Calculations on cubic Cs₂TeBr₆(100) covered by cubic KZnF₃(100) with r2SCAN+rVV10 yield an interfacial work of separation of 0.21 J/m^2, a shortest interfacial contact distance of 3.20 Å and a dipole potential step across the interface of -0.19 eV.
Calculations on the amorphous Nb₂Zr₂O₉–1L-WSe₂ interface with r2SCAN with hybrid band edges (remark: a learned potential made the glass; this method failed its lab check) yield a conduction band discontinuity (Nb₂Zr₂O₉ relative to WSe₂) of 0.132 eV and a valence band discontinuity (hole barrier) of 3.449 eV.
Calculations on hexagonal SrP(10-10) covered by tetragonal InGaAs₂(100) [zincblende (110)] with r2SCAN+rVV10 yield an interfacial work of separation of 1.03 J/m^2, a shortest interfacial contact distance of 2.42 Å and a dipole potential step across the interface of 1.81 eV.
With r2SCAN+rVV10, we obtain for Co(0001) on top of MoB₂(10−14) (remark: this method failed its lab check) an interfacial work of separation of 3.93 J/m^2, an adhesion energy W_ad (capped at twice the metal's surface energy) of 3.93 J/m^2 and a Young contact angle θ_Y of 57 degrees.
Calculations on CuAu(101) on top of Ca-terminated CaSnO₃(010) with r2SCAN+rVV10 (remark: this method failed a lab check: a work of adhesion's change between two substrates) yield an interfacial work of separation of 0.93 J/m^2, an adhesion energy W_ad (capped at twice the metal's surface energy) of 0.93 J/m^2 and a Young contact angle θ_Y of 110 degrees.
With r2SCAN+rVV10, we obtain for triclinic Mg₂V₂O₇(001) covered by tetragonal Gd₂BiO₂(103) (remark: this method failed a lab check: work of separation) an interfacial work of separation of 1.10 J/m^2.
Calculations on the Pb(100)/1L-BiOCl junction with r2SCAN+rVV10 yield a W_ad (unrelaxed) of 0.259 J/m^2, an interfacial spacing of 3.349 Å, a WF of the contact of 3.925 eV and a sheet-induced vacuum level shift of 0.432 eV.
Calculations on a film of HfSi₂ on Si(100), with interfacial Te with r2SCAN yield an interfacial energy of 1.11 J/m^2.
With r2SCAN+rVV10, we obtain for hexagonal ZrB₂(10-11) covered by orthorhombic RuB₂(110) an interfacial work of separation of 3.59 J/m^2, a shortest interfacial contact distance of 1.70 Å and a contact potential of 1.34 eV.
Calculations on In0.375Al0.625As/In0.3125Al0.5625Ga0.125As0.0625P0.9375 on GaAs(110) with HSE06+SOC yield a conduction band offset ΔE_c (positive if lower in In₀.₃₇₅Al₀.₆₂₅As) of 0.084 eV, a valence band offset ΔE_v (positive if lower in In₀.₃₁₂₅Al₀.₅₆₂₅Ga₀.₁₂₅As₀.₀₆₂₅P₀.₉₃₇₅) of 0.571 eV, a theoretical energy gap of In₀.₃₇₅Al₀.₆₂₅As of 1.489 eV and a theoretical energy gap of In₀.₃₁₂₅Al₀.₅₆₂₅Ga₀.₁₂₅As₀.₀₆₂₅P₀.₉₃₇₅ of 2.144 eV.
Calculations on cubic NbO(100)/tetragonal MgF₂(100) with r2SCAN+rVV10 with HSE06 band edges (remark: this method failed a lab check: a barrier's change between two metals on one substrate) yield an electron Schottky barrier of 1.74 eV and a hole Schottky barrier of 7.89 eV.
Calculations on rhombohedral YOF(0001) covered by cubic ThN(111) with r2SCAN+rVV10 (remark: this method failed a lab check: work of separation) yield an interfacial work of separation of 1.45 J/m^2.
Calculations on Pm-3m SrHg(111) on Pnma GeS(100) with r2SCAN+rVV10 yield a shortest interfacial contact distance of 2.82 Å and a dipole potential step across the interface of -1.59 eV.
Calculations on monolayer MoTe2 on VTe2 with r2SCAN+rVV10 with HSE06 band edges (remark: this method failed a lab check: a barrier's change between two contacts, against spectra) yield an electron Schottky barrier of 0.981 eV and a hole Schottky barrier of 0.395 eV.
Calculations on the Sc(0001)/1L-InSe junction with r2SCAN+rVV10 (remark: the sheet didn't stay whole) yield a W_ad (unrelaxed) of 6.730 J/m^2, an interfacial spacing of 1.463 Å, a WF of the contact of 3.606 eV and a sheet-induced vacuum level shift of 1.465 eV.
With r2SCAN+rVV10 with HSE06 band edges, we obtain for I4/mmm TiAl3(001) on R-3m YOF(0001) (remark: this method failed a lab check: a barrier's change between two metals on one substrate) an electron Schottky barrier of 1.92 eV and a hole Schottky barrier of 4.74 eV.